Computed values

## zinc-blende InP (space group F-43m), Be on In's site next to P on In's site, charge -1, Cs symmetry, local vibrational mode: the 2nd highest of 13 found about its light atoms
RPBE at r²SCAN's lattice results
remark: further local modes may be missing; the cell may be too small
harmonic frequency calculated in the 64-atom host supercell with one k-point: 488 1/cm

## hydroxylated MgO(111), bridging OH density 13.1/nm², band of the rock of CH3 bonded to N (the highest in wavenumber of 3 such; 3 modes per cell) at the reacting site after the step O-H* + Hf(NMe2)4 → O-Hf(NMe2)3* + HNMe2, simulation cell of 0.9 nm²
rev-vdW-DF2 results
remark: such values missed their lab check in r2SCAN+rVV10; the product may have lower forms
harmonic band position averaged over modes with intensities as weights: 1218 1/cm

## Ru(0001) covered by a quarter monolayer of hcp-hollow O in a (2×2) structure, band of the Ti-Cl stretch of Cl bonded to Ti (one mode per cell) at the reacting site after the step TiCl4 → TiCl3* + Cl*, simulation cell of 1.0 nm²
rev-vdW-DF2 results
remark: such values missed their lab check in r2SCAN+rVV10; the product may have lower forms
harmonic wavenumber: 426 1/cm

## Si(100)-2×1 saturated with one NH<sub>2</sub> and one H per dimer (NH<sub>2</sub> groups aligned on one side of the row), band of the rock of CH3 bonded to N (mixed with the rock of CH3 bonded to C; the lower in wavenumber of 2 such; 6 modes per cell) at the reacting site after the step N-H* + Hf(NEtMe)4 → N-Hf(NEtMe)3* + HNEtMe, simulation cell of 1.2 nm²
DFT-PBEsol results
remark: the product may have lower forms
harmonic band position averaged over modes with intensities as weights: 1067 1/cm

## (101)-oriented alpha-cristobalite SiO<sub>2</sub> with 4.9 Q3 Si-OH surface sites per nm², band of the O-H stretch of OH bonded to Hf (one mode per cell) at the reacting site after the step O-HfI3* + H2O → O-HfI2(OH)* + HI (earlier: HfI4 binds at O-H and loses I as HI), simulation cell of 1.6 nm²
r²SCAN+rVV10 results
remark: such values missed their lab check in r2SCAN+rVV10; the product may have lower forms
harmonic wavenumber: 3806 1/cm
Morse-corrected vibrational frequency: 3621 1/cm
harmonic frequency of the deuterated isotopologue (D replacing H): 2770 1/cm

## cubic yttria, interstitial hydrogen atom complexed with an oxygen vacancy, charge -1, C1 symmetry, local vibrational mode: the highest of 3
DFT-r2SCAN results
harmonic wavenumber: 1137 1/cm
harmonic wavenumber with deuterium substituted for the hydrogen atom of the defect: 816 1/cm

## saturated AlN(10-10) with one Al–NH<sub>2</sub> bond per topmost Al and one N–H bond per topmost N, band of the rock of NH2 bonded to Hf (the lower in wavenumber of 2 such; 2 modes per cell) at the reacting site before the step N-H* + N-Hf(NH2)3* → (N)2Hf(NH2)2* + NH3 (earlier: HfCl4 binds at N-H and loses Cl as HCl, then NH3 replaces the grafted group's Cl with NH2, releasing HCl (three times)), simulation cell of 0.9 nm²
DFT-PBEsol results
remark: another conformer than in r2SCAN+rVV10; less sure, as it couples to atoms that were held
harmonic band position averaged over modes with intensities as weights: 463 1/cm

## zinc-blende gallium arsenide (space group #216), interstitial hydrogen atom complexed with boron on the gallium site, charge +1, Cs symmetry, local vibrational mode: the highest of 6, mainly a stretch of As-H
PBEsol at r²SCAN's lattice results
remark: the structure may be metastable in r2SCAN; rough, as the stretch pulls hard on its neighbours
harmonic frequency calculated in the 64-atom host supercell with one k-point: 1946 1/cm

## β-Si3N4(0001) with 6.0 OH and 6.0 NH per nm², band of the antisymmetric Si-N stretch of NH bonded to two Si (mixed with the Si-O stretch of OH bonded to Si; bend of OH bonded to Si; 11 modes per cell), 1.5 nm² cell
r²SCAN+rVV10 results
remark: such values missed their lab check in r2SCAN+rVV10
harmonic band position averaged over modes with intensities as weights: 943 1/cm
harmonic frequency of the deuterated isotopologue (D replacing H): 729 1/cm

## a-HfO<sub>2</sub> surface at a coverage of 6.7 OH/nm², band of the antisymmetric Hf-O stretch of OH bonded to two Hf (one mode per cell) at the reacting site before the step O-H* + O-HfCl3* → (O)2HfCl2* + HCl (earlier: HfCl4 binds at O-H and loses Cl as HCl), simulation cell of 1.2 nm²
DFT-PBEsol results
remark: such values missed their lab check in r2SCAN+rVV10; one small patch, and a learned potential made the glass
harmonic wavenumber: 513 1/cm

## 2H-tungsten diselenide, tungsten vacancy complexed with phosphorus on the selenium site, 2H polytype, at the measured lattice, charge -2, C1 but nearly Cs symmetry, local vibrational mode: the highest of 2
DFT-r2SCAN results
remark: the ground state's spin is unsure; may depend on the cell's size and k-points
harmonic wavenumber: 399 1/cm

## clean (110) facet of rutile SnO<sub>2</sub>, band of the Mo-O stretch of O bonded to Mo and Sn (one mode per cell) at the reacting site after the step MoO2Cl2 → MoO2Cl* + Cl*, simulation cell of 1.3 nm²
DFT-PBEsol results
remark: such values missed their lab check in r2SCAN+rVV10; the product may have lower forms
harmonic wavenumber: 779 1/cm

## C (carbon) (space group #227), native carbon interstitial complexed with a substitutional magnesium dopant, charge -1, C1 but nearly Cs symmetry, local vibrational mode: the 2nd highest of 2 found about its light atoms, mostly of atoms other than the defect's C
RPBE at r²SCAN's lattice results
harmonic wavenumber: 1592 1/cm

## pristine Mo(110), band of the antisymmetric deformation of CH3 bonded to Al (2 modes per cell) at the reacting site after the step AlHMe2 → AlMe2* + H*, simulation cell of 1.1 nm²
rev-vdW-DF2 results
remark: such values missed their lab check in r2SCAN+rVV10; the product may have lower forms
harmonic band position averaged over modes with intensities as weights: 1386 1/cm

## zincblende ZnS(110) surface with one H<sub>2</sub>S adsorbed per surface Zn atom and 1/3 of the molecules dissociated to SH + H, band of the less bonded S-H stretch of hydrogen-bonded SH2 bonded to Zn (one mode per cell) at the reacting site before the step S-H* + HfCl4 → S-HfCl3* + HCl, simulation cell of 1.2 nm²
r²SCAN+rVV10 results
harmonic wavenumber: 2428 1/cm
harmonic frequency of the deuterated isotopologue (D replacing H): 1743 1/cm

## Si0.5Ge0.5(100), with OH on each dimer's Si and H on its Ge, on alternate sides of the row, band of the symmetric C-H stretch of CH3 bonded to Si (3 modes per cell) at the reacting site after the step O-H* + SiMe3(NMe2) → O-SiMe3* + HNMe2, 1.2 nm² cell
DFT-PBEsol results
remark: one random arrangement of the alloy; the product may have lower forms
harmonic band position averaged over modes with intensities as weights: 2930 1/cm

## a-InGaZnO<sub>4</sub> surface at a coverage of 6.9 OH/nm², band of the O-H stretch of hydrogen-bonded OH bonded to Ga and In (one mode per cell) at the reacting site before the step O-H* + HfCl4 → O-HfCl3* + HCl, simulation cell of 1.2 nm²
r²SCAN+rVV10 results
remark: such values missed their lab check in r2SCAN+rVV10; one small patch, and a learned potential made the glass
harmonic wavenumber: 3369 1/cm
harmonic frequency of the deuterated isotopologue (D replacing H): 2458 1/cm

## wurtzite GaN (space group P63mc), Be on Ga's site next to a vacancy of N, charge +2, Cs symmetry, local vibrational mode: the 2nd highest of 5
HSE06 at r²SCAN's lattice results
harmonic wavenumber: 798 1/cm

## hydroxylated α-Al<sub>2</sub>O<sub>3</sub>(0001) surface with 15.3 bridging OH groups per nm², band of the antisymmetric C-H stretch of CH3 bonded to Si (6 modes per cell) at the reacting site before the step O-SiMe3* + Al2Me6 → O-Al2Me5* + SiMe4 (earlier: SiMe3(NMe2) binds at O-H and loses NMe2 as HNMe2), simulation cell of 1.4 nm²
r²SCAN+rVV10 results
remark: such values missed their lab check in r2SCAN+rVV10
harmonic band position averaged over modes with intensities as weights: 3082 1/cm
Morse-corrected vibrational frequency: 2953 1/cm
harmonic frequency of the deuterated isotopologue (D replacing H): 2279 1/cm

## rutile germania, interstitial hydrogen atom complexed with silicon on the germanium site, charge +1, Cs symmetry, local vibrational mode: the 3rd highest of 4, a bend or wag of H across its bond to O
RPBE at r²SCAN's lattice results
harmonic wavenumber: 954 1/cm

## ordered Hf<sub>0.5</sub>Zr<sub>0.5</sub>O<sub>2</sub> (space group #7), native oxygen interstitial complexed with silicon on the hafnium site, polar orthorhombic phase, Hf and Zr in alternate (001) planes, charge +2, at a 4-fold site of O, C1 symmetry, local vibrational mode: the 3rd highest of 5, mainly a stretch of O-O
RPBE at r²SCAN's lattice results
remark: its lab check passed, but had no case like this
harmonic wavenumber: 869 1/cm

## c-indium(III) oxide, nitrogen on the oxygen site complexed with gallium on the indium site, charge +2, C1 symmetry, local vibrational mode: the highest of 2, mainly a stretch of O-N
HSE06 at r²SCAN's lattice results
remark: its lab check passed, but had no case like this
harmonic wavenumber: 1144 1/cm

## rhombohedral LaAlO3 (space group R-3c), N on O's site next to Sr on La's site, charge +2, C1 symmetry, local vibrational mode: the highest of 3 found about its light atoms
DFT-r2SCAN results
remark: its lab check passed, but had no case like this
harmonic wavenumber: 917 1/cm
harmonic frequency ω with nitrogen-15 substituted for the defect's nitrogen-14 atom: 906 1/cm

## CuAu-I ordered InGaAs2 (space group P-4m2), Be on Ga's site next to Si on In's site, In and Ga in alternate (001) planes (the real alloy is mostly random), charge 0, C1 symmetry, local vibrational mode: the highest of 6
HSE06 at r²SCAN's lattice results
harmonic frequency calculated in the 64-atom host supercell with one k-point: 473 1/cm

## β-Ga2O3 (space group C2/m), In on Ga's site next to Si on Ga's site, charge +1, at a 6-fold site of Ga and a 4-fold site of Ga, C1 symmetry, local vibrational mode: the highest of 4, mainly a stretch of O-Si
PBEsol at r²SCAN's lattice results
remark: its lab check passed, but had no case like this
harmonic wavenumber: 885 1/cm

## Cu<sub>2</sub>O (copper(I) oxide) (space group #224), interstitial hydrogen atom complexed with zinc on the copper site, charge 0, C1 but nearly Cs symmetry, local vibrational mode: the 3rd highest of 3, in a phonon gap
HSE06 at r²SCAN's lattice results
remark: its lab check passed, but had no case like this; the structure may be metastable in r2SCAN; may lie within the host's longitudinal optical band
harmonic wavenumber: 421 1/cm

## bare InAs(110) surface, band of the Hf-Cl stretch of Cl bonded to Hf (the higher in wavenumber of 2 such; one mode per cell) at the reacting site after the step HfCl4 → HfCl3* + Cl*, simulation cell of 1.6 nm²
r²SCAN+rVV10 results
remark: noisy force constants; the product may have lower forms
harmonic wavenumber: 408 1/cm

## 2H-molybdenum disulphide (space group #194), tungsten on the molybdenum site complexed with carbon on the sulfur site, 2H polytype, at the measured lattice, charge -1, Cs symmetry, local vibrational mode: the 3rd highest of 3
DFT-HSE06 results
harmonic wavenumber: 588 1/cm

## hydroxylated h-La<sub>2</sub>O<sub>3</sub>(0001) (10.0 OH nm⁻²), band of the bend of OH bonded to three La (mixed with the bend of OH bonded to two La; the 3rd highest in wavenumber of 3 such; 5 modes per cell) at the reacting site before the step O-H* + MoO2Cl2 → O-MoO2Cl* + HCl, simulation cell of 1.2 nm²
rev-vdW-DF2 results
remark: such values missed their lab check in r2SCAN+rVV10; one of several forms of this termination; less sure, as it couples to atoms that were held
harmonic band position averaged over modes with intensities as weights: 526 1/cm